formula; space group; case; functional; result
ZnMgSe2; P-4m2; Re_Mg center, an ordered alloy; HSE06; "Re–Se nearest-neighbour bond length for charge +3 2.34 Å; off-centre displacement of the Re atom at charge +3 0.01 Å; Re–Se nearest-neighbour bond length for charge 0 2.56 Å; off-centre displacement of the Re atom at charge 0 0.07 Å"
Zn7MgSe8; F-43m; Re_Zn center, an ordered alloy, on the 4b site with 4 Se neighbours at a mean 2.47 Å; r2SCAN; "Re–Se nearest-neighbour bond length for charge +3 2.35 Å; off-centre displacement of the Re atom at charge +3 0.03 Å; Re–Se nearest-neighbour bond length for charge +2 2.41 Å; off-centre displacement of the Re atom at charge +2 0.03 Å; Re–Se nearest-neighbour bond length for charge +1 2.43 Å; off-centre displacement of the Re atom at charge +1 0.02 Å"